formula & space group & case & method & density of states within about 0.2 eV of the Fermi level [states/eV per atom] & spin polarisation near the Fermi level [%] & largest spin moment on one atom [μB] \\
\hline
CoCu5 & Cmmm, #65 & on the lattice of PdCu5 & PBEsol & 0.861 & -65.33 & 1.423 \\